{"formula": "cesium scandium tin oxide Cs2Sc2Sn3O10", "sg": "C2/m", "case": "ISPIN = 1", "xc": "DFT (r2SCAN)", "volume [Å³/atom]": 15.0}
{"formula": "NiVO3", "sg": "C2", "xc": "r2SCAN+U", "energy of formation [eV/atom]": -1.94}
{"formula": "Cs2KSi2O3(OH)5", "sg": "Cm", "xc": "DFT (r2SCAN)", "volume [Å³/atom]": 14.9}
{"formula": "KLaScOsO6", "sg": "P1", "xc": "DFT (r2SCAN)", "energy of formation [eV/atom]": -2.65}
{"formula": "RbMn2PO", "sg": "I4mm", "xc": "r2SCAN+rVV10", "energy of formation [eV/atom]": -1.08}
{"formula": "ZnTe", "sg": "P6422", "xc": "hybrid DFT (HSE06)", "calculated band gap [eV]": 1.44, "experimental value": "ZnTe (cubic, F-43m): band gap = 2.25 eV (300 K)"}
{"formula": "lead manganese sulfide Pb3MnS4", "sg": "P4/nmm", "xc": "DFT (r2SCAN)", "density [g/cm³]": 6.26, "energy above competing phases [meV/atom]": 47, "cohesive energy [eV/atom]": 3.67}
{"formula": "manganese gold antimonide MnAuSb", "sg": "F-43m", "xc": "DFT (r2SCAN)", "bulk modulus [GPa]": 87}